crystal; symmetry; system; functional; DOS within ~0.4 eV of E_F [states/eV per atom]
YAgAl; P31m; -; MVS; 0.506
TiWRu3Co3; P-4m2, No. 115; neutral cobalt-on-ruthenium antisite defect (CoRu) (next to 6 Co, 2 Ru, 2 Ti and 2 W), simulation box of 32 atoms; PBEsol; 1.117